Simulation summary

At the r2SCAN meta-GGA level, an oxygen vacancy near the a-SiO₂/β-Ga₂O₃(2̄01) interface (1.7 Å into the β-Ga2O3 from interface 1, at a site bonded to 3 Ga, Fermi level at the VBM of β-Ga2O3, against O2 molecules) (remark: one site in one model; a nearby site is lower; a lower state of another sort isn't counted; not converged with the cell's size; not checked against measurements) shows a formation energy (q = +2) of -0.04 eV.
At the HISS level, the O interstitial near the interface between HfO₂/SiO₂ and Si₀.₅Ge₀.₅(001) strained to Si (0.1 Å into the amorphous SiO2 from interface 1, the upper (001) face of Si0.5Ge0.5 against SiO2, bonded to 2 Si at charge 0, bonded to 2 Si at charge -2, Fermi level at the VBM of Si0.5Ge0.5, against O2 molecules) (remark: one site in one model; the defect moves or rebonds away from this site; not converged with the cell's size; not checked against measurements) shows a formation energy (q = 0) of -4.19 eV and a formation energy (q = -1) of -1.85 eV.
According to HSE06 hybrid DFT, a Ga vacancy near the interface between Al₂O₃ and In₀.₅Ga₀.₅As(110) (5.0 Å into the In0.5Ga0.5As from interface 1, the upper (110) face of In0.5Ga0.5As against Al2O3, at a site bonded to 4 As, Fermi level at the VBM of In0.5Ga0.5As, against α-Ga) (remark: one site in one model; includes a wider rearrangement of the stack; not converged with the cell's size; a hybrid's energy for a metal is a doubtful reference; not checked against measurements) has a formation energy (q = -3) of 4.14 eV.
According to HISS, O interstitial in amorphous In₂O₃ (at a site where it rests at charge 0 as a peroxide ion, with O bonded to In at 2.20 Å, In at 2.49 Å, In at 2.58 Å, In at 2.65 Å, and O bonded to In at 2.21 Å, In at 2.27 Å, In at 2.31 Å, Fermi level at the conduction band minimum, against ½O2) (remark: a learned potential made the glass; not checked against measurements, and a related check on crystals missed; one site in one model) has a defect formation energy, q = -2 of -1.15 eV.
According to HISS, the Ga_Si defect near the interface of Si₃N₄ with the polar faces of Al₀.₂₅Ga₀.₇₅N (1.7 Å into the amorphous Si3N4 from interface 1, the metal face, (0001), of Al0.25Ga0.75N against Si3N4, at a site bonded to 4 N, Fermi level at the VBM of Al0.25Ga0.75N, against α-Ga and Si) (remark: one site in one model; a hybrid's energy for a metal is a doubtful reference; not checked against measurements) has a formation energy (q = +1) of 2.73 eV, a formation energy (q = 0) of 3.78 eV and a formation energy (q = -1) of 5.31 eV.
According to r2SCAN+rVV10//rev-vdW-DF2, Ir(CH₃C(O)CHC(CH₂)O)(CO)₂* on Ir(100) (remark: the same calculation in rev-vdW-DF2 missed its lab check) has a formation energy ΔE_f with respect to solid iridium and gaseous CH₄, H₂O and H₂ of 6.63 eV.
According to RPBE//rev-vdW-DF2, cyclo[C(CH)CHCHCHCH](ads) on HfSi(210) (Si-terminated, axis convention b < c < a) (remark: the same calculation in rev-vdW-DF2 missed its lab check) has a ΔE_form (ref. CH₄(g) and H₂(g)) of 8.00 eV.
At the RPBE//rev-vdW-DF2 level, CHC(O)CHCO adsorbed on Rh(100) (remark: the same calculation in rev-vdW-DF2 missed its lab check) shows a formation energy relative to CH₄(g), H₂O(g) and H₂(g) of 6.49 eV.
At the HSE06 (relaxed in HSE06) level, N on O's site in amorphous In-Ga-Zn oxide (In:Ga:Zn = 4:1:1) (mean over sites, Fermi level at the conduction band minimum, against ½N2 and ½O2) (remark: a learned potential made the glass; not checked against measurements, and a related check on crystals missed) shows a defect formation energy, q = +1 of 5.31 eV.
According to rev-vdW-DF2, CH adsorbed on θ-CuAl₂(101) (Al/Cu-terminated) (remark: this method missed its lab check) has a ΔE_form (ref. CH₄(g) and H₂(g)) of 1.64 eV.
At the r2SCAN meta-GGA level, O_i point defect near the interface of a-HfO₂ on a-SiO₂ (on the a-SiO₂ side, 4.0 Å from interface 1, bonds: 2 O at charge +2, 3 Hf at charge -2, Fermi level at the valence band maximum of a-HfO₂, chemical potential from O₂ molecules) (remark: one site in one model; the defect moves or rebonds away from this site; its depth differs with its charge; not checked against measurements) shows a formation energy (q = -1) of 2.27 eV.
At the optB88-vdW//rev-vdW-DF2 level, Zr(CH3CH(CH2)CH3)Cl3 adsorbed on Al-terminated D023-ZrAl3(110) (remark: the same calculation in rev-vdW-DF2 missed its lab check) shows a formation energy ΔE_f with respect to solid zirconium and gaseous CH₄, HCl and H₂ of -4.28 eV.
At the r2SCAN+rVV10//rev-vdW-DF2 level, Al(C₂H₅)I* on Al/Cu-terminated η2-CuAl(001), Miller indices in the b < c < a setting (remark: the same calculation in rev-vdW-DF2 missed its lab check) shows a formation energy ΔE_f with respect to solid aluminum and gaseous CH₄, HI and H₂ of -0.71 eV.
At the RPBE//rev-vdW-DF2 level, H adatom on Ru(0001) precovered with 4.9 C₂H₅ per nm² (cell cross-section 1.02 nm^2) (remark: the same calculation in rev-vdW-DF2 missed its lab check on clean surfaces; the layer has a lower arrangement that the search missed; the search may have missed a lower arrangement of the layer) shows a formation energy w.r.t. H₂ gas of -0.37 eV and a shift in adsorption energy vs. the clean surface (positive if weaker) of 0.10 eV.
At the optB88-vdW//rev-vdW-DF2 level, SiHF₂ adsorbed on the Si-terminated Mo₅Si₃(110) surface (remark: the same calculation in rev-vdW-DF2 missed its lab check) shows a formation energy relative to HF(g), SiH₄(g) and H₂(g) of -3.88 eV.
At the HSE06 hybrid DFT level, O vacancy in the vicinity of the a-Al₂O₃/a-ZrO₂ interface (0.0 Å deep in a-Al₂O₃ from interface 1, bonded to 2 Al and 1 Zr, for E_F at the valence band edge of a-ZrO₂ and O₂ molecules as the reservoir) (remark: one site in one model; not converged with the cell's size; an unsure charge correction; not checked against measurements) shows a formation energy (q = +1) of 1.33 eV.
According to r2SCAN meta-GGA, interstitial O near the interface of SiO₂ on the polar faces of 4H-SiC (3.9 Å into the amorphous SiO2 from interface 2, the C face, (000-1), of 4H-SiC against SiO2, bonded to 2 Si at charge 0, bonded to 2 Si at charge -2, Fermi level at the VBM of 4H-SiC, against O2 molecules) (remark: one site in one model; its rebonding leaves an atom further out short of a bond; the defect moves or rebonds away from this site; not checked against measurements) has a formation energy (q = 0) of 1.41 eV and a formation energy (q = -1) of 1.38 eV.
According to HISS, amorphous indium gallium oxide (1:5 In:Ga) with one O replaced by N (mean across sites, E_F at CBM, reservoirs ½N₂ and ½O₂) (remark: a learned potential made the glass; not checked against measurements, and a related check on crystals missed) has a defect formation energy, q = +1 of 6.53 eV and a defect formation energy, q = -1 of 3.23 eV.
According to HSE06 hybrid DFT, V_Ga near the interface of SiO₂ on polar GaN surfaces (Ga-polar (0001) GaN/SiO₂ interface 1, 6.0 Å deep in GaN, 4 N neighbours, E_F = E_VBM(GaN), referenced to α-Ga) (remark: one site in one model; a hybrid's energy for a metal is a doubtful reference; not checked against measurements) has a formation energy (q = 0) of 7.81 eV and a formation energy (q = -1) of 9.21 eV.
According to HISS, Ge on Si's site near the interface of pseudomorphic Si0.5Ge0.5 on Si(001) (7.5 Å into the Si from interface 1, at a site bonded to 4 Si, Fermi level at the VBM of Si0.5Ge0.5, against Ge and Si) (remark: one site in one model; not checked against measurements) has a formation energy (q = 0) of 0.01 eV.
According to HISS, interstitial H near the interface of monoclinic ZrO2(001) on amorphous SiO2 (0.1 Å into the amorphous SiO2 from interface 1, bonded to 1 O at charge +1, bonded to 1 Si + 1 Zr at charge -1, Fermi level at the VBM of monoclinic ZrO2, against H2 molecules) (remark: one site in one model; not checked against measurements) has a formation energy (q = +1) of -4.39 eV and a formation energy (q = -1) of 5.99 eV.
At the rev-vdW-DF2 level, atomic H coadsorbed with acetylacetonate on Mo(321) (acac preadsorbed at 1.8 per nm²) (1.67 nm² cell, acac: acetylacetonate) (remark: this method missed its lab check on clean surfaces; the layer has a lower arrangement that the search missed) shows a formation energy w.r.t. H₂ gas of -0.94 eV.
At the r2SCAN meta-GGA level, interstitial O near the interface of amorphous Al2O3 on amorphous SiO2 (0.5 Å into the amorphous Al2O3 from interface 2, bonded to 1 O + 1 Si at charge +1, bonded to 1 Al + 1 Si at charge -2, Fermi level at the VBM of amorphous Al2O3, against O2 molecules) (remark: one site in one model; not checked against measurements) shows a formation energy (q = 0) of 1.05 eV.
According to HISS, oxygen vacancy near the HfO₂/Ge(001) interface (2.3 Å into the amorphous HfO2 from interface 2, the lower (001) face of Ge against HfO2, at a site bonded to 3 Hf, Fermi level at the VBM of Ge, against O2 molecules) (remark: one site in one model; a lower structure may be missing; not checked against measurements) has a formation energy (q = +2) of 1.25 eV.
According to rev-vdW-DF2, N(CH3)2 adsorbed on Al-terminated γ-TiAl(110) precovered with 17.5 Al per nm² (cell cross-section 1.37 nm^2) (remark: this method missed its lab check on clean surfaces) has a formation energy relative to CH₄(g), NH₃(g) and H₂(g) of 0.48 eV and a shift in adsorption energy vs. the clean surface (positive if weaker) of -0.43 eV.
At the HISS level, an O vacancy near the interface of SiO₂ on Si₀.₇₅Ge₀.₂₅(110) strained to Si (depth 3.5 Å in a-SiO₂ from interface 1, 2-fold Si-coordinated site, E_F = E_V(Si₀.₇₅Ge₀.₂₅), O₂ molecule as reference) (remark: one site in one model; not checked against measurements) shows a formation energy (q = 0) of 6.09 eV.
According to r2SCAN meta-GGA, interstitial H near the interface of amorphous La2O3 on amorphous SiO2 (1.6 Å into the amorphous La2O3 from interface 1, bonded to 1 La + 1 O at charge +1, bonded to 3 La at charge -1, Fermi level at the VBM of amorphous La2O3, against H2 molecules) (remark: one site in one model; the H stays a proton, with its electrons on the stack's own atoms; not checked against measurements) has a formation energy (q = 0) of 1.83 eV.
At the HSE06 hybrid DFT level, an N vacancy near the interface of SiO2 on Si3N4 (model 2) (depth 1.2 Å in a-Si₃N₄ from interface 2, site with 3 Si bonds, Fermi level at the a-Si₃N₄ valence-band maximum, referenced to N₂ molecules) (remark: one site in one model; not checked against measurements) shows a formation energy (q = 0) of 4.69 eV and a formation energy (q = -1) of 6.07 eV.
According to r2SCAN meta-GGA, an Al vacancy near the interface of Al2O3 on Al0.25Ga0.75N(0001) (6.0 Å into the Al0.25Ga0.75N from interface 1, the Ga face, (0001), of Al0.25Ga0.75N against Al2O3, at a site bonded to 4 N, Fermi level at the VBM of Al0.25Ga0.75N, against fcc Al) (remark: one site in one model; a broken-symmetry spin state; not checked against measurements) has a formation energy (q = +1) of 9.18 eV.
According to r2SCAN+rVV10//rev-vdW-DF2, atomic H adsorbed on Co/Si-terminated CoSi(100) precovered with 1.9 (EtCp) per nm² (1.56 nm² cell) (remark: the same calculation in rev-vdW-DF2 missed its lab check on clean surfaces; the slab's lower magnetic state isn't used) has a formation energy w.r.t. H₂ gas of -0.32 eV.
According to HSE06 hybrid DFT, an As vacancy near the interface of pseudomorphic In₀.₅Al₀.₅As on In₀.₅Ga₀.₅As(001) (0.7 Å into the In0.5Ga0.5As from interface 1, at a site bonded to 1 Al + 1 Ga + 2 In, Fermi level at the VBM of In0.5Ga0.5As, against grey As) (remark: one site in one model; not checked against measurements) has a formation energy (q = +3) of 2.95 eV, a formation energy (q = +2) of 2.93 eV, a formation energy (q = +1) of 2.35 eV, a formation energy (q = 0) of 3.12 eV, a formation energy (q = -1) of 3.83 eV and a formation energy (q = -2) of 5.01 eV.
At the RPBE//rev-vdW-DF2 level, Ta(HI)NI₃ adsorbed on the N-terminated (101̄1) surface of ε-TaN (remark: the same calculation in rev-vdW-DF2 missed its lab check; some starts fell apart, so it may be short-lived) shows a formation energy ΔE_f with respect to solid tantalum and gaseous HI, NH₃ and H₂ of -5.29 eV.